Simulation summary

Within rev-vdW-DF2, the reaction SiC* → C* + Si* on Ni-terminated δ-Ni2Si(100) (axes b < a < c) is found to have a C-Si separation at the saddle point for the dissociating bond of 2.80 Å, an absolute value of the transition-state imaginary frequency, frozen slab of 60 1/cm, a Q$_{ads}$^TS (Bader, net) of -0.50 e and a ZPE correction to the forward barrier of -0.01 eV.